SnV2I6 (space group P-31m) was studied in r2SCAN+rVV10, where its E_f equals -0.68 eV per atom. Ti2ReNi2Ga (space group Cmcm) was studied in r2SCAN, where its E_f equals -0.35 eV per atom.